{"compound": "AlCl3 adsorbed on the Cl-precovered (6.6 nm⁻²), Al/Co-terminated CoAl(110) surface", "system": "slab area 0.91 × 10⁻¹⁴ cm² per cell", "method": "RPBE//rev-vdW-DF2", "remark": "the same calculation in rev-vdW-DF2 missed its lab check on clean surfaces; the layer rearranges into a higher form than its reference, and a lower one may exist; an adsorbed state may be short-lived; it may split as it lands", "change in adsorption energy from the clean surface (positive if weaker) [eV]": 1.48}
{"compound": "low-density a-InGaZnO4 (ρ = 4.75 g/cm³)", "system": "O atom (neighbours Ga at 1.77 Å (which has 4 O), Ga at 1.79 Å (4 O); 2.46 Å from the defect) at an O vacancy (charge 0; the missing O was bonded to 1 In, 2 Ga and 1 Zn; nearest metals Ga at 1.6 Å, In at 2.1 Å, Ga at 2.2 Å, Zn at 2.5 Å and Ga at 2.9 Å)", "method": "r²SCAN with a full core hole", "remark": "such values missed their lab check; a learned potential made the glass", "shift of the onset of the O K-edge absorption (relative to the same atom without the defect) [eV]": -1.14, "shift of the centroid of the O K-edge absorption (relative to the same atom without the defect) [eV]": -0.25}
{"compound": "clean w-ZnO(10-10)", "system": "ligand transfer O* + WOF4 → O-WOF3* + F*, which hands F to a top Zn atom (originally bonded to 3 O), periodic surface cell, 1.34 nm² in area", "method": "transition-state theory on ωB97M-V//r²SCAN+rVV10", "remark": "not checked against measurements; a higher saddle may lie on the way", "log10 of the rate constant of crossing the barrier in s⁻¹ (from the adsorbed state, 150 °C)": 6.7, "log10 of the rate constant of crossing the barrier in s⁻¹ (from the adsorbed state, 250 °C)": 7.9, "log10 of the rate constant of crossing the barrier in s⁻¹ (from the adsorbed state, 350 °C)": 8.7}
{"compound": "SiH3SiH2/Si-terminated Mo3Si(110) with an O precoverage of 5.9 nm⁻²", "system": "slab area 1.35 × 10⁻¹⁴ cm² per cell", "method": "RPBE//rev-vdW-DF2", "remark": "the same calculation in rev-vdW-DF2 missed its lab check on clean surfaces; the layer rearranges into a higher form than its reference, and a lower one may exist; an adsorbate has partly split", "formation energy (against SiH4(g) and H2(g)) [eV]": -0.70, "change in adsorption energy from the clean surface (positive if weaker) [eV]": 0.37}
{"compound": "cubic Y2O3", "system": "N incorporated on the O sublattice neighboring an O vacancy (N_O–V_O), charge +2, spin 1/2, about C1 symmetry, nucleus: O with 4 Y at 2.22 to 2.42 Å, 4.16 Å from the atom with the most spin", "method": "DD-PBE0 on HSE06 geometries", "isotropic ¹⁷O hyperfine coupling a [MHz]": -3.59, "axial ¹⁷O hyperfine coupling b (A∥ = a + 2b) [MHz]": -2.19, "quadrupole coupling eQVzz/h of ¹⁷O [MHz]": -1.31, "net spin on the atom (in its Voronoi cell) [electrons]": 0.012}
{"compound": "HCOOH* + F* → HCOO* + HF* on Ir(211) predosed to 12.8 F per nm²", "system": "slab area 1.09 × 10⁻¹⁴ cm² per cell", "method": "RPBE//rev-vdW-DF2", "remark": "the layer rearranges into a higher form than its reference, and a lower one may exist; an adsorbed state may be short-lived", "reverse activation barrier from the separately adsorbed products [eV]": 0.35}
{"compound": "rhombohedral LaAlO3", "system": "Hf incorporated on the Al sublattice neighboring H in an interstitial position (Hf_Al–H_i), energetically preferred configuration in each charge state", "method": "DD-r²SCAN", "remark": "rough, as the host's stress is far from linear; the supercell may bias an open shell's anisotropy; not checked against measurements", "slope of the formation energy with tensile biaxial strain in the (001) plane (charge +1, Fermi level at the valence band top) [meV/%]": -418, "slope of the formation energy with tensile strain under uniaxial stress along [100] (charge +1, Fermi level at the valence band top, minimum over orientations) [meV/%]": -199, "slope of the formation energy with tensile strain under uniaxial stress along [100] (charge +1, Fermi level at the valence band top, maximum over orientations) [meV/%]": -35}
{"compound": "free-standing (100) slab of polar orthorhombic (Pca21) ZrO2 with 6 cation layers", "system": "clean 1×2 slab, polar direction c, 1 V_O and 2 substitutional Nd on Zr sites per 51 Å² cell, dopants in cation layer 1 (surface)", "method": "one-shot HSE06 on r²SCAN+rVV10 orbitals and geometries", "remark": "the same calculation in r2SCAN+rVV10 missed its lab check; the doped film is only metastable; the doped film is only metastable with the dopants in the middle", "segregation energy from the film's middle (negative if favorable) [eV per Nd]": -0.786}
{"compound": "the reaction SiFI3* → SiFI2* + I* on Co/Si-terminated CoSi2(110)", "method": "rev-vdW-DF2", "remark": "not checked against measurements", "reaction energy (each species adsorbed separately) [eV]": -1.51}
{"compound": "bixbyite In2O3", "space_group": "Ia-3, No. 206", "system": "N incorporated on the O sublattice neighboring Si incorporated on the In sublattice (N_O–Si_In), energetically preferred configuration in each charge state", "method": "DD-r²SCAN", "remark": "the supercell may bias an open shell's anisotropy; not checked against measurements", "slope of the formation energy with tensile biaxial strain in the (001) plane (charge +3, Fermi level at the valence band top, minimum over orientations) [meV/%]": -68, "slope of the formation energy with tensile biaxial strain in the (001) plane (charge +3, Fermi level at the valence band top, maximum over orientations) [meV/%]": 121, "slope of the formation energy with tensile strain under uniaxial stress along [110] (charge +3, Fermi level at the valence band top, minimum over orientations) [meV/%]": -67, "slope of the formation energy with tensile strain under uniaxial stress along [110] (charge +3, Fermi level at the valence band top, maximum over orientations) [meV/%]": 74}
{"compound": "indium gallium oxide (amorphous, 1 In per 5 Ga)", "system": "O atom (bonded to 3 Ga at 1.85 to 1.98 Å), defect-free, melt-quenched sample 5", "method": "HSE06 on r²SCAN geometries", "remark": "such values missed their lab check; a learned potential made the glass", "quadrupole coupling C_Q of ¹⁷O [MHz]": 5.80}
{"compound": "bare tetragonal SrTiO3(001), TiO2-ended", "system": "ordered monolayer of the phosphonic acid C8H19O3P (R-PO(OH)2 → RPO3H* + H*, R = octyl, H* on a surface anion), 2.2 molecules per nm², 2 per cell", "method": "rev-vdW-DF2", "number of gauche bonds in the tails [per cell]": 0, "mean number of bonds to the surface [per molecule]": 2, "mean bond length from the molecule's O to the surface's Ti [Å]": 1.98}